At the r²SCAN+SOC level, Hf4Ru3Zn [#123] (at p = 8 GPa) shows an average volume per atom of 16.4 Å^3/atom. According to vdW-DF-cx, MoAu3Ni [#15] has a calculated bandgap of 0.00 eV. According to HSE06 hybrid DFT, Hf2AlC [#194] (fixed Ta2AlC cell) has a bulk modulus B of 252 GPa. According to r2SCAN meta-GGA, MnCo2Ni9 [#123] has an isotropic aggregate VS of 2.856 km/s and a θD from elastic constants of 431.8 K. According to HSEsol, ZrTaC2 [#164] has a bulk modulus B of 302 GPa. At the r2SCAN meta-GGA level, Ba3CaGe2O8 [#164] shows an average volume per atom of 16.2 Å^3/atom. At the PBEsol+DMFT level, RhPtCuAl6 [#99] shows a largest persistent d-electron local moment in the paramagnet of 0.040 μB, a largest instantaneous d-electron local moment of 1.073 μB and a quasiparticle mass enhancement factor m*/mb of 1.012. At the r2SCAN meta-GGA level, Mo4GaGeC2 [#187] (uniaxial strain ∥ [0001]: -3%) shows a N(E) within ~0.2 eV of EF of 0.498 states/eV per atom, a strain-induced change in total energy of 6.578 meV per atom and a uniaxial normal stress (compression negative) of -5.035 GPa. At the r2SCAN meta-GGA level, Bi2InSe4Cl [#12] (remark: doubtful: it relaxed to a cell whose proportions differ from the given one's by over 8%) shows a θD from elastic constants of 169.4 K. At the r2SCAN meta-GGA level, Li2Cu2CrTe4 [#12] shows an E_f of -0.50 eV/atom. According to PET-OMAD-S (machine-learned potential), MgZn6Se5Te2 [#160] has an average volume per atom of 24.5 Å^3/atom. According to DFT (PBEsol), Pd7PbAs2 [#139] has a calculated bandgap of 0.00 eV.